Simulation summary

Within WC, monoclinic KRbSiF2Cl4 (Cm) is found to have a mixing enthalpy with respect to C2/m Rb2SiF2Cl4 and C2/m K2SiF2Cl4 of 2.337 meV/atom.

Within OFR2, tetragonal BaYPt2 (P4/mmm) is found to have a density of electronic states g(E) within roughly 0.2 eV on either side of the Fermi level of 0.458 states/eV per atom and a mean Fermi velocity ⟨v_F⟩ of 5.807 10⁵ m/s.

Within DFT-PBEsol, orthorhombic BiInO3 (Pna21) (+1% (010) biaxial strain) is found to have a ΔE vs. the undeformed cell of 1.419 meV/atom and a mean biaxial stress (tension positive) of 1.596 GPa.

RbAg2AuS2 (C2/m) (+1.6% biaxial strain in the (010) plane, other dimensions held) was studied in DFT-r2SCAN (remark: without LO-TO splitting), where its highest-frequency Γ mode without LO–TO splitting equals 344 cm⁻¹.

Fe5Si (Cmmm) was studied in PET-OMat-S (machine-learned potential), where its V/N equals 11.1 Å3/atom.

monoclinic V2Au (C2/m) (ε = -2.4% along [001], all other strain components zero) was studied in PET-OMat-S (machine-learned potential), where its lowest optical phonon frequency at Γ (imaginary shown as negative) equals 96.73 cm⁻¹.

Within DFT (LDA), trigonal SnSSe (P-3m1) is found to have an E_form of -0.42 eV atom⁻¹.

Within PET-OMat-S (machine-learned potential), tetragonal NaTbO2 (I41/amd) is found to have a V/N of 14.1 Å3/atom.

orthorhombic BaRh2GaP (Fmm2) was studied in PET-OMat-S (machine-learned potential), where its maximum zone-centre vibrational frequency of the computational cell equals 355.3 cm⁻¹.

triclinic Ag2CuBiO4 (P1) was studied in DFT-r2SCAN, where its V/N equals 15.0 Å3/atom.

Ti2WPd3Ge3 (Amm2) was studied in r²SCAN+SOC, where its V/N equals 15.4 Å3/atom.

Within SCAN+rVV10, InVO4 (Cmcm) (+2.25% shear strain between [010] and [001]) is found to have a ΔE vs. the undeformed cell of 0.854 meV/atom and a shear stress τ of 0.972 GPa.

tetragonal Sr4PbO5 (I4) was studied in DFT-PBEsol (remark: doubtful), where its m_h* (harmonic average over directions) equals 0.726 m_0.

monoclinic Ga3Bi3TeSe5 (Cm) was studied in MACE-MPA-0 (machine-learned potential), where its polycrystalline transverse sound velocity equals 1.497 km/s and its Debye temperature from elastic constants equals 163.4 K.

RbBrCl2 (R-3m) was studied in HISS (remark: without LO-TO splitting), where its highest-frequency Γ mode without LO–TO splitting equals 292 cm⁻¹.

orthorhombic Na2PbBr4 (Cmmm) was studied in DFT-r2SCAN, where its theoretical density equals 4.301 g cm⁻³, its mean nearest-neighbor separation equals 3.022 angstrom, its a-axis length equals 8.414 angstrom, its lattice constant b equals 12.16 angstrom, its c lattice constant equals 4.323 angstrom and its average Pb-site bond length (6 nearest neighbors) equals 3.029 angstrom.

Within DFT-r2SCAN, tetragonal ordered Cs0.5Rb0.5HCl2 (I422) is found to have an E_form of -1.46 eV atom⁻¹.

Within DFT-PBEsol, tetragonal Hf3SnO8 (I-42m) is found to have a lowest optical phonon frequency at Γ (imaginary shown as negative) of 54.26 cm⁻¹.

rhombohedral ordered ZnS0.4Se0.2Te0.4 (R3m) was studied in AM05, where its calculated min. direct gap equals 0.501 eV.

tetragonal ordered CsSr0.5Ca0.5IBr2 (I4/mmm) (at the lattice parameters of Cs2SrMnI2Br4) was studied in DFT-HSE06 (remark: without LO-TO splitting), where its highest-frequency Γ mode without LO–TO splitting equals 238 cm⁻¹.

SrGaN (P4/nmm) (-3% uniaxial strain along [100], other dimensions held) was studied in DFT-r2SCAN (remark: without LO-TO splitting), where its highest-frequency Γ mode without LO–TO splitting equals 701 cm⁻¹.

Within r²SCAN+rVV10, rhombohedral ordered Ge0.4Si0.6 (R-3m) is found to have a calculated min. direct gap of 1.354 eV.

BaSrCdB2O6 (Cm) was studied in vdW-DF-C09 (remark: doubtful: it includes the strain energy of another functional's geometry), where its E_form equals -2.71 eV atom⁻¹.

Within rev-vdW-DF2, orthorhombic ScBiOS2 (Ima2) (remark: doubtful) is found to have an average electron effective mass of 0.25 m_0.